Simulation summary

[HSE06] monoclinic BaPd2Sn2 (space group C2/m): density of states N(E) averaged over approximately EF ± 0.2 eV = 0.444 states/eV per atom
[MS-B86bl] Zr2VC3 (space group Immm), on the lattice of Zr2TiC3: density of states N(E) averaged over approximately EF ± 0.2 eV = 0.369 states/eV per atom
[AM05] Sr2NaLaIr (space group P4/mmm): density of states N(E) averaged over approximately EF ± 0.2 eV = 0.608 states/eV per atom
[PBEsol+SOC] HfIr2Si2 (space group I4/mmm), on the lattice of HfNi2Si2: density of states N(E) averaged over approximately EF ± 0.2 eV = 0.293 states/eV per atom